DFT results

HSE06 hybrid DFT gives amorphous indium titanium oxide (In:Ti = 5:1 in atomic ratio) with interstitial hydrogen (Fermi level at the conduction band minimum, against ½H2) (remark: a learned potential made the glass; not checked against measurements; single trapped electrons weren't searched, and may be lower in hybrids) a standard deviation over samples of the formation energy at the most stable site (charge +1) of 0.21 eV and a standard deviation over samples of the formation energy at the most stable site (charge -1, counting only the hydride at -1) of 0.13 eV.